crystal, space group, functional, theoretical band gap [eV]
ZnBeTe2, "I-42d, tetragonal", DD-r²SCANH with spin-orbit coupling, 2.76